DFT results

crystal	symmetry	theory	result
Ca3Mg4Si4	Immm	r2SCAN	elastic constant (C44) 46.6 GPa; elastic constant (C55) 39.0 GPa; elastic constant (C66) 57.2 GPa
orthorhombic NbCu2TlS4	Ama2, orthorhombic	r2SCAN + spin-orbit coupling	r2SCAN gap with the coupling 1.62 eV
orthorhombic InPd2La6	Immm, orthorhombic	r2SCAN	plasma frequency 2.08 eV; rms Fermi velocity 2.52 ×10⁵ m/s; resistivity times mean free path 30.6 ×10⁻¹⁶ Ω m²; lowest plasma frequency 2.02 eV; highest plasma frequency 2.18 eV; resistivity times mean free path along best axis 29.3 ×10⁻¹⁶ Ω m²
MnPd3Au2	Cmmm	r2SCAN	permittivity at 633 nm (ε1) -3.2; permittivity at 633 nm (ε2) 19
orthorhombic CaCo2O10P2	Fddd, orthorhombic	r2SCAN+U	volume 10.6 Å³ per atom
monoclinic Pd4La11Ge6	C2/m, monoclinic	r2SCAN	electrons per atom (filled shells, Ge 4s) 1.4; band centre from the Fermi level (filled shells, Ge 4s) -7.96 eV; electrons per atom (filled shells, Ge 4p) 3.0; band centre from the Fermi level (filled shells, Ge 4p) -1.63 eV
orthorhombic Fe2CaPN	Cmcm, orthorhombic	r2SCAN + spin-orbit coupling	orbital moments (spins along b, Fe) 0.050 μB; orbital moments (spins along a, Fe) 0.025 μB
Rh4PdPt5	P4/mmm	r2SCAN	permittivity at 633 nm (ε1) -27; permittivity at 633 nm (ε2) 25
tetragonal NiLaCaO4	I4mm, tetragonal	r2SCAN+U	nearest neighbours (Ni–O) 1.89 Å; nearest neighbours (La–O) 2.30 Å; nearest neighbours (Ca–O) 2.35 Å
cubic RuLaF6	Fm-3m, cubic	r2SCAN	electron density of states mass 23 m_e; effective density of conduction states at 300 K 2.8e+21 per cm³; distance to the next conduction band of its spin 1.33 eV; hole mass 12 m_e; hole density of states mass 11 m_e; effective density of valence states at 300 K 9.1e+20 per cm³
hexagonal IrSr3N3	P6_3/m, hexagonal	r2SCAN	resistivity times mean free path along worst axis 120 ×10⁻¹⁶ Ω m²; spin polarisation of current -25 %
monoclinic WNa3KO5	C2/m, monoclinic	r2SCAN	mean Bader basin volume (K) 19.1 Å³; mean Bader basin volume (Na) 8.6 Å³; mean Bader basin volume (W) 10.4 Å³; mean Bader basin volume (O) 18.1 Å³
rhombohedral Sc6SbO12	R-3, rhombohedral	r2SCAN	states at the Fermi level 0.41 per eV per atom
tetragonal Ga2RaPo4	I422, tetragonal	r2SCAN+rVV10	states at Fermi level with spin-orbit coupling 0.05 per eV per atom
tetragonal Rh5Ti2MgB2	P4/mbm, tetragonal	r2SCAN	field gradient Vzz (Mg) 0.05 ×10²¹ V/m²; field gradient's asymmetry (Mg) 0.00; quadrupole coupling size (Mg) 0.232 MHz; highest NQR line (Mg) 0.070 MHz; field gradient Vzz (Ti) 1.92 ×10²¹ V/m²; field gradient's asymmetry (Ti) 0.63
tetragonal Ru2MnTi	P4/mmm, tetragonal	r2SCAN	permittivity at 633 nm (ε1) 17; permittivity at 633 nm (ε2) 30